compound, space group, system, functional, remark, result
MoWC, P-3m1, -, MACE-MPA-0 (machine-learned potential), -, ΔEf -0.03 eV per atom
AlAg4Au5, P4/mmm, "substitutional Pb on the Al site (PbAl), 1-in-4 replacement", DFT-r2SCAN, -, energy of substitution 2.53 eV
Ba2Zn2O2SeTe, P3m1, "(11-20) surface, 10.5 Å film", HISS+SOC, -, IP 4.69 eV
GaSnNaF6, P312, -, DFT-HSE06, -, theoretical widest band gap in the vicinity of the Fermi level 5.095 eV; theoretical E_LUMO − E_HOMO 5.095 eV
(010) Al2In3PSb4 surface, Cm, 8.8-Å-thick slab, DFT-PBEsol, -, conduction band minimum below the vacuum level 4.01 eV
D022 NbPd3, I4/mmm, -, DFT (LDA), -, density of electronic states g(E) within roughly 0.4 eV on either side of the Fermi level 0.490 states/eV per atom
lithium hexafluoroplatinate(IV) (Li2PtF6), P42/mnm, -, DD-PBE0, -, theoretical widest band gap in the vicinity of the Fermi level 7.361 eV; theoretical E_LUMO − E_HOMO 7.361 eV
Ta2PdS6, C2/m, "In substituting for Pd, 1 in 5", r2SCAN+rVV10, -, lattice constant a 11.97 angstrom; b lattice parameter 3.276 angstrom; lattice parameter c 10.04 angstrom; ⟨d⟩ from the doped site to its 4 NNs 2.520 angstrom; per-atom volume change ΔV/V0 1.159 %
ReSTe, P-1, "sheet, 1 layer", HSEsol, -, theoretical electronic band gap 1.66 eV
CoNi2CuPt, C2, -, DFT-r2SCAN, -, net magnetic moment μ 0.72 μB per atom
RuV2Ti, F-43m, -, DFT-PBEsol, -, density of electronic states g(E) within roughly 0.2 eV on either side of the Fermi level 1.124 states/eV per atom; mean Fermi speed 3.847 10⁵ m/s; GH 65.98 GPa; polycrystalline Young's modulus (Hill) 179.5 GPa; C11 345.9 GPa; C12 148.8 GPa
Ta4Mo, R-3m, "(0001) surface, 14.1 Å film", DFT-PBEsol, -, density of electronic states g(E) within roughly 0.2 eV on either side of the Fermi level 1.214 states/eV per atom
ZrLa2SrO6, R3, "substitutional N on the O site (NO) (next to 1 Zr), 4.17% N substitution", DFT-HSE06, -, lattice constant a 6.017 angstrom; lattice parameter c 15.37 angstrom; mean shortest interatomic distance from the doping site 2.194 angstrom; per-atom volume change ΔV/V0 0.628 %
(11-20) ordered AlAs0.25Sb0.75 surface, P3m1, 8.5-Å-thick slab, HSEsol, -, theoretical electronic band gap 1.86 eV
RhPoBr, C2/m, "freestanding sheet, thickness of 2 layers", r2SCAN+D3(BJ), -, cleaving energy 0.40 J/m²
Nb3HfO6, R-3, "substitutional As on the O site (AsO) (3-fold site), 1-in-24 replacement", DD-r2SCANH, -, theoretical E_LUMO − E_HOMO 1.260 eV; net magnetic moment of the simulation cell (spin only) 1 μB; highest spin moment of any atom 0.218 μB
ordered Cd0.875Hg0.125Se, P3m1, "neutral Cd monovacancy (VCd) (site 3 of 7), 48-atom supercell, elemental reference states", r2SCAN+SOC, doubtful: it includes the strain energy of another functional's geometry, formation energy 3.64 eV
(110) CoFe4Zr5 surface, P4/mmm, 4.4-Å-thick slab, r2SCAN+rVV10, -, WF 3.76 eV
BaMgPdAl, R3m, "(11-20) surface, 8.9 Å film", HSE12s, -, density of electronic states g(E) within roughly 0.2 eV on either side of the Fermi level 0.680 states/eV per atom
GaIn2AsSb2, P-4m2, "neutral Ga antisite on the In site (GaIn) (site 1 of 2), 24-atom supercell, elemental reference states", DFT-HSE06, doubtful: it includes the strain energy of another functional's geometry, formation energy 0.01 eV
(100) InTa2Se2S2 surface, Imm2, 6.8-Å-thick slab, DFT-r2SCAN, -, IP 4.45 eV
ZrTiN, Pmmn, -, DFT-r2SCAN, -, lattice constant a 3.187 angstrom; b lattice parameter 4.109 angstrom; lattice parameter c 6.622 angstrom
GaAl3N4, Cc, "O substituting for N (site 4 of 4), 1 in 16", DFT-r2SCAN, -, energy of substitution -0.36 eV
NbMo3S4Se4, P-6m2, "As substituting for Se (next to 3 Nb), 1 in 16", HSEsol, -, density of electronic states g(E) within roughly 0.4 eV on either side of the Fermi level 0.167 states/eV per atom